Formula, System, Functional, Remark, Result
bare Ti(0001), "ordered monolayer of the phosphonic acid C18H39O3P (R-PO(OH)2 → RPO3H* + ½ H2, R = octadecyl), 4.49 molecules per nm², 1 per cell", BEEF-vdW on rev-vdW-DF2 geometries, "not checked against measurements; r2SCAN+rVV10's magnetism here may be an artefact; without spin, though the layer may be magnetic", "reaction energy per molecule (from the uncoated surface and the gas, negative if favourable) -4.39 eV"
Rh(111) (clean surface), "ordered monolayer of the sulfonic acid C18H38O3S (R-SO3H → RSO3* + ½ H2, R = octadecyl), 3.22 molecules per nm², 1 per cell", BEEF-vdW on rev-vdW-DF2 geometries, not checked against measurements, "reaction energy per molecule (from the uncoated surface and the gas, negative if favourable) -1.94 eV; work function of the uncoated surface 5.37 eV"
bare anatase TiO2(101), "ordered monolayer of the phosphonic acid C6H6F9O3P (R-PO(OH)2 → RPO3H* + H*, R = 1H,1H,2H,2H-perfluorohexyl, H* on a surface anion), 2.58 molecules per nm², 1 per cell", optB88-vdW on rev-vdW-DF2 geometries, not checked against measurements, "reaction energy per molecule (from the uncoated surface and the gas, negative if favourable) -3.06 eV"
bare (110) surface of NiAl, "ordered monolayer of the thiol C12H23F3S (R-SH → RS* + ½ H2, R = 12,12,12-trifluorododecyl), 3.46 molecules per nm², 2 per cell", optB88-vdW on rev-vdW-DF2 geometries, not checked against measurements, "reaction energy per molecule (from the uncoated surface and the gas, negative if favourable) -2.58 eV"
bare (110) surface of RuO2, "ordered monolayer of the carboxylic acid C13H26O2 (R-COOH → RCOO* + H*, R = dodecyl, H* on a surface anion), 3.4 molecules per nm², 2 per cell", BEEF-vdW on rev-vdW-DF2 geometries, "not checked against measurements; r2SCAN+rVV10's magnetism here may be an artefact; without spin, though the layer may be magnetic", "reaction energy per molecule (from the uncoated surface and the gas, negative if favourable) -2.71 eV"
Cu(110) (clean surface), "ordered monolayer of the carboxylic acid C13H26O2 (R-COOH → RCOO* + ½ H2, R = dodecyl), 3.72 molecules per nm², 1 per cell", BEEF-vdW on rev-vdW-DF2 geometries, not checked against measurements; a thicker slab binds a little more weakly, "reaction energy per molecule (from the uncoated surface and the gas, negative if favourable) -1.75 eV"
bare AlN(10-10), "ordered monolayer of the thiol C6H5F9S (R-SH → RS* + H*, R = 1H,1H,2H,2H-perfluorohexyl, H* on a surface anion), 2.59 molecules per nm², 2 per cell", optB88-vdW on rev-vdW-DF2 geometries, not checked against measurements, "reaction energy per molecule (from the uncoated surface and the gas, negative if favourable) -3.77 eV"
Ta(110) (clean surface), "ordered monolayer of the carboxylic acid C7HF5O2 (R-COOH → RCOO* + ½ H2, R = pentafluorophenyl), 3.72 molecules per nm², 2 per cell", optB88-vdW on rev-vdW-DF2 geometries, "not checked against measurements; a carboxylate has bent over, and binds through its carbon too", "reaction energy per molecule (from the uncoated surface and the gas, negative if favourable) -4.01 eV"
Ag(111) (clean surface), "ordered monolayer of the phosphonic acid C7H9O3P (R-PO(OH)2 → RPO3H* + ½ H2, R = benzyl), 3.97 molecules per nm², 2 per cell", r2SCAN+rVV10 on rev-vdW-DF2 geometries, not checked against measurements, "reaction energy per molecule (from the uncoated surface and the gas, negative if favourable) -1.76 eV; work function of the uncoated surface 4.55 eV"
"hydroxylated monoclinic HfO2(-111), with 2.3 terminal OH and 2.3 bridging OH per nm²", "ordered monolayer of the silanetriol C18H40O3Si (O-H* + R-Si(OH)3 → O-Si(OH)2R* + H2O, R = octadecyl), 4.58 molecules per nm², 2 per cell", r2SCAN+rVV10 on rev-vdW-DF2 geometries, not checked against measurements; the silanes aren't cross-linked, "reaction energy per molecule (from the uncoated surface and the gas, negative if favourable) -2.55 eV"
Pt(111) (clean surface), "ordered monolayer of the phosphonic acid C11H26NO3P (R-PO(OH)2 → RPO3H* + ½ H2, R = 11-aminoundecyl), 3.75 molecules per nm², 1 per cell", rev-vdW-DF2, not checked against measurements, "reaction energy per molecule (from the uncoated surface and the gas, negative if favourable) -1.79 eV; reaction energy per area (from the uncoated surface and the gas, negative if favourable) -6.7 eV/nm²; work function of the uncoated surface 5.99 eV"
bare (110) surface of RuAl, "ordered monolayer of the amine C4H11N (R-NH2 → RNH2*, R = butyl), 5.32 molecules per nm², 2 per cell", rev-vdW-DF2, not checked against measurements; r2SCAN+rVV10's magnetism here may be an artefact, "reaction energy per molecule (from the uncoated surface and the gas, negative if favourable) -1.16 eV; reaction energy per area (from the uncoated surface and the gas, negative if favourable) -6.2 eV/nm²; work function of the uncoated surface 4.94 eV"
bare rutile SnO2(110), "ordered monolayer of the phosphonic acid C11H26NO3P (R-PO(OH)2 → RPO3H* + H*, R = 11-aminoundecyl, H* on a surface anion), 4.66 molecules per nm², 2 per cell", optB88-vdW on rev-vdW-DF2 geometries, "not checked against measurements; sensitive to the slab's thickness; not every molecule is bonded to the surface; a proton has passed between the heads, so the equation gives their average form", "reaction energy per molecule (from the uncoated surface and the gas, negative if favourable) -4.05 eV"
Nb(110) (clean surface), "ordered monolayer of the thiol C18H38S (R-SH → RS* + ½ H2, R = octadecyl), 4.34 molecules per nm², 1 per cell", r2SCAN+rVV10 on rev-vdW-DF2 geometries, not checked against measurements, "reaction energy per molecule (from the uncoated surface and the gas, negative if favourable) -4.42 eV; work function of the uncoated surface 4.68 eV"
Au(111) (clean surface), "ordered monolayer of the phosphonic acid C11H26NO3P (R-PO(OH)2 → RPO3H* + ½ H2, R = 11-aminoundecyl), 3.43 molecules per nm², 1 per cell", optB88-vdW on rev-vdW-DF2 geometries, not checked against measurements; without the herringbone reconstruction, "reaction energy per molecule (from the uncoated surface and the gas, negative if favourable) -1.83 eV"
"bare CoSi2(111), ending in a Si-Co-Si trilayer", "ordered monolayer of the amine C8H19N (R-NH2 → RNH2*, R = octyl), 3.28 molecules per nm², 2 per cell", BEEF-vdW on rev-vdW-DF2 geometries, not checked against measurements, "reaction energy per molecule (from the uncoated surface and the gas, negative if favourable) -1.04 eV; work function of the uncoated surface 5.37 eV"
Ir(111) (clean surface), "ordered monolayer of the alcohol C12H26O (R-OH → RO* + ½ H2, R = dodecyl), 4.49 molecules per nm², 2 per cell", optB88-vdW on rev-vdW-DF2 geometries, not checked against measurements; a thicker slab probably binds a little more strongly, "reaction energy per molecule (from the uncoated surface and the gas, negative if favourable) -1.39 eV"
"bare tetragonal SrTiO3(001), SrO-ended", "ordered monolayer of the thiol C10H5F17S (R-SH → RS* + H*, R = 1H,1H,2H,2H-perfluorodecyl, H* on a surface anion), 1.65 molecules per nm², 1 per cell", r2SCAN+rVV10 on rev-vdW-DF2 geometries, not checked against measurements, "reaction energy per molecule (from the uncoated surface and the gas, negative if favourable) -2.64 eV"
"hydroxylated alpha-Al2O3(1-102), 4.1 terminal OH nm⁻² and 4.1 bridging OH nm⁻²", "ordered monolayer of the silanetriol C10H7F17O3Si (O-H* + R-Si(OH)3 → O-Si(OH)2R* + H2O, R = 1H,1H,2H,2H-perfluorodecyl), 2.74 molecules per nm², 2 per cell", BEEF-vdW on rev-vdW-DF2 geometries, not checked against measurements; the silanes aren't cross-linked, "reaction energy per molecule (from the uncoated surface and the gas, negative if favourable) -2.27 eV"
clean wurtzite ZnO(10-10) slab, "ordered monolayer of the alcohol C18H38O (R-OH → RO* + H*, R = octadecyl, H* on a surface anion), 3.98 molecules per nm², 2 per cell", BEEF-vdW on rev-vdW-DF2 geometries, "not checked against measurements; protons moved, so the layer isn't quite the equation's product", "reaction energy per molecule (from the uncoated surface and the gas, negative if favourable) -2.25 eV"
Al(111) (clean surface), "ordered monolayer of the phosphonic acid C11H25O3P (R-PO(OH)2 → RPO3H* + ½ H2, R = undecyl), 4.84 molecules per nm², 1 per cell", rev-vdW-DF2, not checked against measurements; a thicker slab binds a little more weakly, "reaction energy per molecule (from the uncoated surface and the gas, negative if favourable) -3.27 eV; reaction energy per area (from the uncoated surface and the gas, negative if favourable) -15.8 eV/nm²"